Compound; Symmetry; Theory; Surface moment enhancement Δm of the element with the largest magnetic moment [μ_B]
monoclinic Li₂AgMn₂SiTe₆; C2, #5; the study of a magnetic slab (r²SCAN); 0.03
cubic CoSeS; P2₁3, #198; the study of a magnetic slab (r²SCAN); 0.00